Simulation summary

With DD-r2SCAN, we obtain for a complex of a substitutional S impurity at the O site and a substitutional S impurity at the O site in quartz (SiO₂) in P3₂21 (ground-state configuration in each charge state) (remark: its two charges lie on unlike sites or axes; not checked against measurements) a (+/0) CTL above the VBM of 3.85 eV, a ∂(ε(+1/0) − E_VBM)/∂P of 69 meV/GPa and a pressure coefficient of EC − ε(+1/0) of 60 meV/GPa.
With r2SCAN with HSE06 band edges, we obtain for a substitutional Ir impurity at the Ti site in tetragonal PbTiO₃ (remark: spin-orbit coupling matters here, and is left out; less sure for a partly filled d or f shell; the host's gap is unsure) a (2+/+) CTL above the VBM of 0.64 eV, a (2+/+) CTL below the CBM of 2.42 eV, a (+/0) CTL above the VBM of 1.09 eV, a (+/0) CTL below the CBM of 1.97 eV, a (0/-) CTL above the VBM of 1.35 eV and a (0/-) CTL below the CBM of 1.70 eV.
With DD-r2SCAN, we obtain for a complex of the vacancy and a substitutional S impurity in diamond-cubic Ge in Fd-3m (total magnetic moment 0 μB for q = 0 and 1 μB for q = -1) (remark: the spin is unsure; depends on the cell's size) a (0/-) CTL above the VBM of 0.22 eV and a (0/-) CTL below the CBM of 0.48 eV.
Calculations on N on O's site in ZrSiO4 in I41/amd (net spin 1 μB at charge 0 and 0 μB at charge -1) with HSE06 yield a (0/-) CTL above the VBM of 2.48 eV and a (0/-) CTL below the CBM of 3.98 eV.
With HSE06, we obtain for 2Cl_Se (adjacent sites, opposite Se planes) in freestanding 1L 2H-WSe₂ (remark: such values missed their lab check) a (2+/+) CTL above the VBM of 0.32 eV, a (2+/+) CTL below the CBM of 1.75 eV, a (+2/+1) transition level referenced to vacuum of -5.15 eV, a (+/0) CTL above the VBM of 0.97 eV, a (+/0) CTL below the CBM of 1.11 eV and a (+1/0) transition level referenced to vacuum of -4.51 eV.
Calculations on B on As's site in Al4Sb3As in P-43m (an ordered alloy) with DD-RSH-CAM (remark: spin-orbit coupling matters here, and is left out; may be too deep) yield a (-/2-) CTL above the VBM of 0.53 eV and a (-/2-) CTL below the CBM of 0.94 eV.
With HISS, we obtain for a substitutional Pb impurity at the Zn site in zincite (ZnO) (total magnetic moment 0 μB for q = +2 and 1 μB for q = +1) (remark: this method missed its lab check) a (2+/+) CTL above the VBM of 1.65 eV and a (2+/+) CTL below the CBM of 1.81 eV.
With HSE06, we obtain for a substitutional Sn impurity at the La site in hexagonal La₂O₃ in P-3m1 (total magnetic moment 1 μB for q = -2 and 0 μB for q = -3) (remark: one charge is never the lowest (negative U); the same atoms are lower as another defect) a (2-/3-) CTL above the VBM of 4.21 eV and a (2-/3-) CTL below the CBM of 1.03 eV.
With DD-RSH-CAM, we obtain for a substitutional Pd impurity at the Ga site in 3C-GaP (remark: less sure for a partly filled d or f shell; a charge may not be stable) a (2-/3-) CTL above the VBM of 2.22 eV and a (2-/3-) CTL below the CBM of 0.09 eV.
Calculations on Ar at an interstitial site in trigonal LiNbO₃ with r2SCAN with HSE06 band edges (remark: the carriers may be the host's own; a lower state may be missing; the host's gap is unsure; the carriers probably lie mostly on the host's atoms; the guest may have taken a host atom's site) yield a (2+/0) CTL above the VBM of 1.88 eV and a (2+/0) CTL below the CBM of 3.15 eV.
With rev-vdW-DF2, we obtain for Se_S in free-standing puckered monolayer SnS (remark: an unsure charge correction; its spin or shape changed in this method; such values missed their lab check) a (0/2-) CTL above the VBM of 2.03 eV, a (0/2-) CTL below the CBM of -0.52 eV and a (0/-2) transition level referenced to vacuum of -2.76 eV.
With r2SCAN+rVV10 with HSE06 band edges, we obtain for interstitial Co in 1T-HfS2 in P-3m1 (remark: a lower state may be missing; less sure for a partly filled d or f shell) a (2+/+) CTL above the VBM of 0.58 eV, a (2+/+) CTL below the CBM of 1.28 eV, a (+/-) CTL above the VBM of 1.66 eV and a (+/-) CTL below the CBM of 0.20 eV.
Calculations on a complex of H at an interstitial site and a substitutional N impurity at the O site in bixbyite Sc₂O₃ (ground-state configuration in each charge state) with DD-r2SCAN (remark: the pair may not be bound; not checked against measurements) yield a (3+/0) CTL above the VBM of 1.80 eV, a ∂(ε(+3/0) − E_VBM)/∂P of -13 meV/GPa and a pressure coefficient of EC − ε(+3/0) of 21 meV/GPa.
Calculations on interstitial Zr in monoclinic ZrO2 in P21/c (net spin 1 μB at charge +3 and 0 μB at charge +2) with r2SCAN (remark: this method missed its lab check) yield a (3+/2+) CTL above the VBM of 2.85 eV and a (3+/2+) CTL below the CBM of 1.30 eV.
Calculations on a substitutional Ce impurity at the Li site in ferroelectric LiTaO₃ with G0W0 from r2SCAN + r2SCAN relaxation energies (remark: a charge may not be stable; less sure for a partly filled d or f shell; the host's gap is unsure; a doubtful quasiparticle; not converged with the cell's size; not checked against measurements) yield a (2+/+) CTL above the VBM of 5.26 eV.
Calculations on a substitutional Co impurity at the Ga site in beta-Ga₂O₃ in C2/m (Ga site, CN = 6 (O), d_avg = 2.00 Å, M = 1 μB (q = +1), 0 μB (q = 0)) with DD-r2SCAN (remark: the spin is unsure; a lower electronic state was found) yield a (+/0) CTL above the VBM of 1.40 eV and a (+/0) CTL below the CBM of 4.14 eV.
With r2SCAN+rVV10 on r2SCAN geometries, we obtain for an Ni atom inserted into amorphous Y₂O₃ (ground-state site in each structural model, averaged over models) (remark: not checked against measurements; a learned potential made the glass; charge or spin leaves the guest in some cells; an electronic state is unsure) a (0/-) CTL above the VBM of 3.71 eV.
With DD-r2SCAN, we obtain for Be on Al's site next to Ge on Al's site in wurtzite AlN in P63mc (in its lowest form at each charge) (remark: its two charges lie on unlike sites or axes; not checked against measurements) a (+/0) CTL above the VBM of 0.98 eV, a ∂(ε(+1/0) − E_VBM)/∂P of -16 meV/GPa and a pressure coefficient of EC − ε(+1/0) of 60 meV/GPa.
With HSE06, we obtain for a complex of a substitutional W impurity at the Hf site and a substitutional Si impurity at the Hf site in ordered Hf₀.₅Zr₀.₅O₂ in Pc (ordered alloy, ground-state structure in each charge state) (remark: not checked against measurements) a (+/0) CTL above the VBM of 3.88 eV, a ∂(ε(+1/0) − E_VBM)/∂P of 14 meV/GPa and a pressure coefficient of EC − ε(+1/0) of -3 meV/GPa.
With r2SCAN with HSE06 band edges, we obtain for a substitutional Pt impurity at the Mg site in ordered Mg₀.₅Zn₀.₅O in Pmc2₁ (ordered alloy) (remark: spin-orbit coupling matters here, and is left out; less sure for a partly filled d or f shell; the host's gap may be too narrow) a (2+/+) CTL above the VBM of 1.32 eV, a (2+/+) CTL below the CBM of 2.54 eV, a (+/0) CTL above the VBM of 2.14 eV, a (+/0) CTL below the CBM of 1.73 eV, a (0/-) CTL above the VBM of 2.92 eV and a (0/-) CTL below the CBM of 0.95 eV.
Calculations on a complex of a substitutional N impurity at the O site and a substitutional F impurity at the O site in rhombohedral LaAlO₃ (ground-state configuration in each charge state) with DD-r2SCAN (remark: its two charges lie on unlike sites or axes; not checked against measurements) yield a (+/0) CTL above the VBM of 2.45 eV.
Calculations on a complex of a Si-on-N antisite defect and a substitutional B impurity at the Si site in β-Si₃N₄ (on N bonded to 3 Si at 1.73 Å on average, magnetization 1 μB per cell at charge -1 and 0 μB per cell at charge -2, not the lowest-energy form at charge -2) with HSE06 (remark: one charge is never the lowest (negative U); the same atoms are lower as another defect) yield a (-/2-) CTL above the VBM of 4.96 eV and a (-/2-) CTL below the CBM of 0.81 eV.
Calculations on a substitutional Pt impurity at the Ti site in rutile (TiO₂) (total magnetic moment 0 μB for q = 0 and 1 μB for q = -1) with HISS (remark: depends on the cell's size; this method missed its lab check) yield a (0/-) CTL above the VBM of 3.47 eV and a (0/-) CTL below the CBM of 0.69 eV.
Calculations on Pb on Ca's site in CaF2 in Fm-3m with HSE06 (remark: spin-orbit coupling matters here, and is left out; the host's gap may be too narrow) yield a (3-/4-) CTL above the VBM of 9.13 eV and a (3-/4-) CTL below the CBM of 0.31 eV.